Calculated properties

When a surface Ir atom (bonded to H and 9 Ir; 1.2 Å below the adsorbate-free surface's top heavy atom) beside reacted SiH3(NEt2) (split into C4H11NSi (on Ir and O), OH (with O from the slab, with no bond to the surface) and H (on Ir)) on p(2×2)-O/Ir(111) (0.25 ML, fcc hollow) (adsorbate coverage of 0.98 per nm²) is calculated with r2SCAN on r2SCAN+rVV10 geometries (remark: other products may be lower), the ground-state Bader charge of Ir is -0.03 e and the final-state Bader charge of Ir, including the core-hole charge is -0.21 e.